First-principles data

With HSE, we obtain for tetragonal CoCdO2 [P4/nmm] (remark: not the ground state) a magnetic moment per atom of 0.8 μ_B/atom. With HISS, we obtain for tetragonal CrCdSi4O10 [P4/ncc] (cell parameters taken from MgCrSi4O10) a magnetic moment per atom of 0.2 μ_B/atom.